Zn2SnO4 (P4122) with substitutional Al_Zn on 3.12% of Zn sites, 7.7×10²⁰ /cm³, neutral impurity under periodic boundary conditions, site surrounded by 6 O, cell held at the undoped r2SCAN lattice, without spin-orbit coupling by TASK on r2SCAN geometries (remark: not checked against measurements) → doping-induced valence band edge shift (aligned at the host cores) -0.019 eV, spectral weight P_Km(k) of the valence band edge state 89 %, Al character of the VBM 0.0 %, doping-induced conduction band edge shift (aligned at the host cores) -0.070 eV, remaining spectral weight at the bottom of the conduction band 100 %, aluminum character of the conduction band edge 0.4 %
rutile GeO2 (P42/mnm) with Sn on 6.25% of the Ge sites (2.2×10²¹ cm⁻³), periodic array of neutral dopants, at the undoped r2SCAN lattice, no spin-orbit coupling by LAK on r2SCAN geometries (remark: not checked against measurements) → doping-induced valence band edge shift (aligned at the host cores) -0.025 eV, spectral weight P_Km(k) of the valence band edge state 99 %, Sn character of the VBM 0.0 %, doping-induced conduction band edge shift (aligned at the host cores) 0.130 eV, remaining spectral weight at the bottom of the conduction band 98 %, tin character of the conduction band edge 3.1 %
La_Sr-doped cubic SrTiO3 (Pm-3m) at 3.7% Sr-site occupancy (6.2×10^20 cm^-3), neutral dopants on a regular lattice, r2SCAN cell of the dopant-free crystal, SOC off by LAK on r2SCAN geometries (remark: not checked against measurements; forms that distort the whole host were lower) → doping-induced valence band edge shift (aligned at the host cores) -0.036 eV, spectral weight P_Km(k) of the valence band edge state 100 %, La character of the VBM 0.1 %, doping-induced conduction band edge shift (aligned at the host cores) 0.035 eV, remaining spectral weight at the bottom of the conduction band 100 %, lanthanum character of the conduction band edge 0.1 %
As-substituted ZnTe (F-43m, 3.12% As occupancy on the Te site, 5.6×10²⁰ cm⁻³), neutral dopants in a periodic supercell, lattice constants fixed at the undoped r2SCAN+rVV10 values, without SOC by TASK on r2SCAN geometries (remark: not checked against measurements) → doping-induced valence band edge shift (aligned at the host cores) 0.068 eV, spectral weight P_Km(k) of the valence band edge state 97 %, As character of the VBM 4.2 %, doping-induced conduction band edge shift (aligned at the host cores) -0.002 eV, remaining spectral weight at the bottom of the conduction band 99 %, arsenic character of the conduction band edge 1.8 %
Cl_O-doped α-Ga2O3 (R-3c) at 2.08% O-site occupancy (1.3×10^21 cm^-3), neutral dopants on a regular lattice, r2SCAN cell of the dopant-free crystal, SOC off by DFT (r2SCAN) (remark: not checked against measurements) → doping-induced valence band edge shift (aligned at the host cores) -0.020 eV, spectral weight P_Km(k) of the valence band edge state 96 %, Cl character of the VBM 1.9 %, doping-induced conduction band edge shift (aligned at the host cores) 0.008 eV, remaining spectral weight at the bottom of the conduction band 98 %, chlorine character of the conduction band edge 0.9 %
2H-MoSe2 (P63/mmc) with Ru on 4.17% of the Mo sites (6.7×10²⁰ cm⁻³), bulk layered crystal, periodic array of neutral dopants, at the undoped r2SCAN+rVV10 lattice, site symmetry mm2, no spin-orbit coupling by LAK on r2SCAN+rVV10 geometries (remark: not checked against measurements; another form is close in energy, and other methods may prefer it) → doping-induced valence band edge shift (aligned at the host cores) -0.084 eV, spectral weight P_Km(k) of the valence band edge state 84 %, Ru character of the VBM 5.3 %, doping-induced conduction band edge shift (aligned at the host cores) -0.011 eV, remaining spectral weight at the bottom of the conduction band 68 %, ruthenium character of the conduction band edge 3.1 %
AlN:S (P6₃mc) with [S] = 6.7×10²⁰ cm⁻³ (1.39% of N sites), periodic array of neutral dopants, undoped r2SCAN lattice, site symmetry m, no SOC by DFT (r2SCAN) (remark: not checked against measurements) → doping-induced valence band edge shift (aligned at the host cores) -0.015 eV, spectral weight P_Km(k) of the valence band edge state 98 %, S character of the VBM 1.5 %, minority-minus-majority spin splitting of the valence band maximum (VBM) 0.008 eV, doping-induced conduction band edge shift (aligned at the host cores) 0.038 eV, remaining spectral weight at the bottom of the conduction band 84 %
BP (F-43m) with C on 6.25% of the B sites (2.7×10²¹ cm⁻³), periodic array of neutral dopants, at the undoped r2SCAN lattice, no spin-orbit coupling by DFT (r2SCAN) (remark: not checked against measurements) → doping-induced valence band edge shift (aligned at the host cores) -0.146 eV, spectral weight P_Km(k) of the valence band edge state 97 %, C character of the VBM 2.3 %, doping-induced conduction band edge shift (aligned at the host cores) -0.216 eV, remaining spectral weight at the bottom of the conduction band 90 %, carbon character of the conduction band edge 6.5 %